compound, case, method, result
gas-phase oxidative addition RhCp + HF → RhHCpF, -, ωB97X-D3(BJ), q_Hirshfeld(Rh) in the first reactant 0.23 e; R_F–H (reacting bond in reactant 2) 0.93 Å; Mayer bond index for the F-H bond that reacts in the second reactant 0.97; Hirshfeld charge of the fluorine atom in the second reactant -0.22 e
"oxidative addition of HBr to Rh(C2H4)(acac) in the gas phase, giving RhH(C2H4)(acac)Br", acac: acetylacetonate, ωB97X-D3(BJ), q_Hirshfeld(Rh) in the first reactant 0.33 e; R_Br–H (reacting bond in reactant 2) 1.42 Å; Mayer bond index for the Br-H bond that reacts in the second reactant 0.99; Hirshfeld charge of the bromine atom in the second reactant -0.10 e